Simulation summary

With optB88-vdW//r2SCAN+rVV10, we obtain for MoF6 adsorbed on a full inhibitor layer of trimethoxy(propyl)silane (bound by Si(nPr)(OMe)3 → SiC5H13O2* + CH2O* + ½ H2; 2.0 per nm²), less one molecule per cell, on bare Mo(110) (1.54 nm² cell) (remark: not checked against measurements; the reference layer relaxed to a lower form) a molecular adsorption energy (negative if bound) of -4.54 eV.